Computed values

Calculations on substitutional magnesium in cubic diamond (carbon) (charge state 0, 2 unpaired spins) with GGA-PBEsol (remark: rough, as its spin state depends on the k-points; sensitive to a small gap between the defect's levels) yield a stretching force constant between Mg and C (the nearest C) of 24.7 eV/Å² and a stretching force constant between Mg and C (the 2nd to 4th nearest C) of 20.3 eV/Å².